Mg2Pd9Sn [I4mm]; r2SCAN; CIELAB lightness: 82; a* (CIELAB colour): 3; b* coordinate in CIELAB colour space: 3; chroma (C*ab): 4
SrInSn4 [F-43m]; r2SCAN; CIELAB lightness: 89; a* (CIELAB colour): 2; b* coordinate in CIELAB colour space: 0.00; chroma (C*ab): 2
SrNiSb [P63/mmc]; r2SCAN+rVV10; CIELAB lightness: 72; a* (CIELAB colour): -7; b* coordinate in CIELAB colour space: 20; chroma (C*ab): 21
Ba3YZn4 [P4/mmm]; r2SCAN; CIELAB lightness: 78; a* (CIELAB colour): 5; b* coordinate in CIELAB colour space: -5; chroma (C*ab): 7
Pd6AuSb [P-6m2]; r2SCAN; CIELAB lightness: 81; a* (CIELAB colour): 1; b* coordinate in CIELAB colour space: 4; chroma (C*ab): 4
RhIrPt2 [I-4m2]; r2SCAN; CIELAB lightness: 91; a* (CIELAB colour): -1; b* coordinate in CIELAB colour space: 2; chroma (C*ab): 2
La2RhPt9 [Cmmm]; r2SCAN; CIELAB lightness: 83; a* (CIELAB colour): -1; b* coordinate in CIELAB colour space: 3; chroma (C*ab): 3
Ti2NiRu [P4/mmm]; r2SCAN; CIELAB lightness: 76; a* (CIELAB colour): -1; b* coordinate in CIELAB colour space: -4; chroma (C*ab): 4